DFT results

* rock-salt LaS: r²SCAN direction-averaged CLTE at 300 K (full QHA with r2SCAN) 10.4 ppm/°C, r²SCAN fraction of the positive part of CTE(300 K) compensated by modes with γi < 0 1 %; vs experiment: linear thermal expansion coefficient = 11.6 10⁻⁶/K (cubic)
* NaHoTi2O6 [Pm]: r²SCAN (remark: 4f levels left out) calculated electronic band gap 2.89 eV
* Sr2CaH6 [P-3m1]: HSE calculated electronic band gap 1.48 eV
* Na2Mg4Hg5 [Ibam]: r²SCAN magnetic moment 0.00 Bohr magnetons per atom
* Au3InBi2 [P3m1]: r2SCAN with spin-orbit coupling average band spin splitting at the Fermi energy calculated with r2SCAN 166 meV
* MoZn7 [Fm-3m]: PBEsol, Reuss's bound at 300 K bulk modulus in the Reuss approximation at 300 K calculated with the PBEsol functional 112.2 GPa
* LiBaVO4 [Cc]: r²SCAN enthalpy of formation -2.89 eV per atom
* Ba2AcN2Cl [Cm]: r2SCAN+rVV10 calculated density 6.27 g/cm³, signed distance to the hull of all other phases (positive above) 5 meV/atom, crystal binding energy relative to isolated atoms 4.75 eV per atom
* BeAl2C2 [P63/mmc]: HSE calculated electronic band gap 0.65 eV
* PtBe [P213]: r²SCAN hyperbolic bandwidth 0.00 eV, C* 3, lightness L* 82, CIELAB a* 1, b* component in CIE L*a*b* color space 3, minimum plasma energy over polarizations 4.42 eV
* Y2CuAl3 [P3m1]: phonons alone in PBEsol, at 300 K 300 K mean free path of conduction electrons 7.0 nm
* CuScTe2 [Fd-3m]: HSE magnetic moment 0.00 Bohr magnetons per atom
* NaBiO2 [C2/c]: PBE, averaged at 300 K direction-averaged hole mass 0.773 m₀
* Cd2PI [I-42d]: evGW0 calculated electronic band gap 2.36 eV
* Hg3Ga2Te5Cl2 [Amm2]: r2SCAN with spin-orbit coupling r²SCAN band gap including spin–orbit coupling 0.60 eV
* NaLiO [P4/nmm]: vdW-DF3-opt2 enthalpy of formation -1.66 eV per atom
* Ca5Sb3H [I4/mcm]: HSE volume 27.7 Å3/atom
* Y2CO [R-3m]: HSE06, on the structure from r2SCAN, of the electrons alone, at long wavelengths HSE06-calculated refractive-index anisotropy Δn 0.805, refractive index n (HSE06) 3.382
* NaAuS2 [P4/mbm]: r²SCAN magnetic moment 0.00 Bohr magnetons per atom
* PbGeS3 [Cc]: at 0 K, r2SCAN+rVV10 largest linear electro-optic coefficient at constant strain 10.66 pm/V, maximum clamped electro-optic figure of merit n³r 178.8 pm/V, maximum ratio of clamped n³r to the dielectric constant in the field direction 12.03 pm/V
* HfS3 [P21/m]: r2SCAN+rVV10 enthalpy of formation -1.39 eV per atom
* SnSO4 [Pnma]: HSE calculated direct band gap 5.25 eV, calculated band-gap energy (incl. SOC) 4.90 eV, calculated density 3.81 g/cm³, signed distance to the hull of all other phases (positive above) 16 meV/atom; vs experiment: density = 4.15 g/cm³ (orthorhombic, 298 K)
* Hf2S [P63/mmc]: HSE06+D3 enthalpy of formation -1.14 eV per atom
* BaB2S4 [P4/nbm], temperature: 300: Boltzmann equation in r2SCAN average κL at 300 K (BTE, r2SCAN) 8.33 W m⁻¹ K⁻¹, r2SCAN phonon thermal conductivity κph in the direction of poorest heat conduction at 300 K 3.13 W m⁻¹ K⁻¹, lattice thermal conductivity anisotropy κ_max/κ_min at 300 K (r2SCAN) 6.0, mean phonon Γ/ω (r2SCAN, 300 K) 1.6 %, fraction of the phonon thermal conductivity carried by interband tunneling at 300 K (r2SCAN BTE) 2 %